DFT results

HSE06@PBE predicts that a 2D sheet of Ga1 In1 Se2 (space group P3m1, no. 156) (1 monolayer) (remark: doubtful) has an electron affinity of 3.9 eV.

r²SCAN predicts that a slab model of the (11-20) surface of Bi1 Li1 Sn3 Te5 (approximately 9 Å thick, indexed in the unit cell of the ordered structure) has an electron affinity of 4.0 eV.

HSE12s gives the (0 1 0) surface plane of Nb2 Te3 (space group P21/m, no. 11) (3.6 Å thick film) (remark: doubtful: this k-mesh is coarse for a metal) an electron affinity of 4.5 eV.

GGA-PBEsol gives the (100) surface of Mg2AgAlS4 (space group I-42m) (11.3 Å film) an electron affinity of 4.7 eV.

HSE12s gives the (1 0 0) surface plane of gallium diiodide (GaI2) (space group C2, no. 5) (16.5 Å thick film) an electron affinity of 3.6 eV.

HSE predicts that the (010) surface of Fr2Na3I5 (space group C2/m) (4.9 Å film) has an electron affinity of 1.4 eV.

r²SCAN gives the (11-20) surface plane of Fe1 H6 Mg1 Rb2 (space group P-3m1, no. 164) (6.0 Å thick film) an electron affinity of 1.2 eV.

GGA-PBEsol predicts that the (0 1 0) surface plane of calcium metaniobate (CaNb2O6) (space group C2/m, no. 12) (3.8 Å thick film) has an electron affinity of 3.9 eV.

HISS predicts that the (0 0 1) surface plane of pseudobrookite-type iron dititanate (5.0 Å thick film) has an electron affinity of 2.2 eV.

HSE06+D3 gives a 2D sheet of Ca1 P1 S3 (space group R-3, no. 148) (1 monolayer) an electron affinity of 3.6 eV.

HSE gives the (1 0 0) surface plane of Ag1 Mg1 Rb1 Te2 (space group I-4m2, no. 119) (11.2 Å thick film) an electron affinity of 2.8 eV.

GGA-PBEsol predicts that the (11-20) surface of BaThSb2 (space group R-3m) (9.2 Å film) has an electron affinity of 3.2 eV.